Simulation summary

rutile germanium oxide, Cu-on-Ge substitution (CuGe), charge -2, spin 1/2, about C2h symmetry, nucleus: Ge with 6 O at 1.80 to 1.93 Å, 2.83 Å from the atom with the most spin, mean of 2 alike by PBEsol on HSE06 geometries (remark: the isotropic part lacks core polarization) → ⁷³Ge isotropic HF parameter a 6.00 MHz, uniaxial part (A∥ − A_iso)/2 of the Ge-73 hyperfine tensor 0.16 MHz
zinc-blende SiGe, Cd-on-Si substitution (CdSi), an ordered alloy, charge -1, spin 1/2, about Cs symmetry, nucleus: Ge with 4 Si at 2.40 to 2.41 Å, 3.79 Å from the atom with the most spin, mean of 2 alike by PBEsol on HSE06 geometries (remark: sensitive to the k-mesh; the isotropic part lacks core polarization) → ⁷³Ge isotropic HF parameter a -6.00 MHz, uniaxial part (A∥ − A_iso)/2 of the Ge-73 hyperfine tensor -1.78 MHz
diamond-cubic Ge (Fd-3m), interstitial C, at the measured lattice, charge +1, spin 1/2, about C2v symmetry, nucleus: Ge with 4 Ge at 2.43 to 2.45 Å, 5.54 Å from the atom with the most spin, mean of 4 alike by HSE (remark: the isotropic part lacks core polarization) → ⁷³Ge isotropic HF parameter a -3.12 MHz, uniaxial part (A∥ − A_iso)/2 of the Ge-73 hyperfine tensor -0.61 MHz